Compound; Symmetry; Case; Theory; Remark; net magnetization [Bohr magnetons per atom]; expt.
RhNiCu; I4mm; -; SCAN; -; 0.53; -
RbMnSO4; P21/c; -; DFT-r2SCAN; -; 0.00; -
RuRhCo2; Cm; +2% biaxial strain in the (010) plane, other dimensions held; DFT-PBEsol; -; 0.85; -
Cu₂CdSnO₄; P3̄m1; -; HSEsol; -; 0.07; -
Ba₄MnTaO₈; Cmmm; -; DFT-r2SCAN; -; 0.00; -
IrCo₃; P6̄m2; -1% biaxial strain in the (0001) plane; DFT (LDA); -; 1.11; -
WFe; Cmmm; -3.6% biaxial strain in the (001) plane; DFT-PBEsol; -; 0.00; -
MnI₂; P3̄m1; -; DFT (LDA); not the ground state; 1.67; -
CuV₂S₄; Fd3̄m; at 4.5 GPa; vdW-DF-cx; -; 0.00; -
CoAl₂O₄ spinel; -; -3.6% uniaxial strain along [110]; DFT (LDA); -; 0.00; -
MnFeCo3Ni3; P-4m2; -; DFT-PBEsol; -; 1.46; -
Co₂Pd; P3̄m1; -1.5% biaxial strain in the (0001) plane; DFT (LDA); -; 1.19; -
Fe₃Co₂Mn; P4/mmm; -; DFT-PBEsol; -; 1.99; -
TiMnSi₂; P2₁; +1% uniaxial strain along [001], other dimensions held; DFT-PBEsol; -; 0.13; -
Ba₄Co₂Cr₂O₉; Fmm2; -; DFT-r2SCAN; -; 0.00; -
L10 NiFe; P4/mmm; +2% uniaxial strain along [001]; DFT-r2SCAN; -; 1.74; unstrained Fe0.5Ni0.5 (alloy, Fm-3m): saturation moment per atom = 1.56 μB (single crystal, 300 K, disordered, volume magnetization)